{"compound": "FePdSn2O6", "space_group": "Cmmm", "method": "r²SCAN+U", "site magnetic moment (max.) [Bohr magnetons]": 3.57, "μ_0M_s [T]": 0.00, "lowest energy among non-FM spin configurations, referenced to FM [meV per magnetic atom]": -2}
{"compound": "In₂CrS₄", "space_group": "I4₁/amd", "system": "double counting: fixed, kelvin: 600", "method": "PBEsol+DMFT at 600 K with a fixed double counting", "magnetic-ion contribution to the states at the poorer edge of the DMFT gap (0 if there is no gap or a wide band sets it) [%]": 0.0}
{"compound": "Cs₂PdSb₂", "space_group": "Cmcm", "method": "HSE06", "calculated E_g (direct) [eV]": 1.48}
{"compound": "Zn₂Ni₇O₁₀", "space_group": "C2/m", "method": "r²SCAN+U", "remark": "the magnetic order is undecided", "net spin moment [Bohr magnetons per atom]": 0.00}